* gaseous Sr(O2CH)2⁺, doublet, rearranged, cation of: bis(formato)strontium: ωB97X-D3(BJ) shortest Sr-O distance 2.347 Å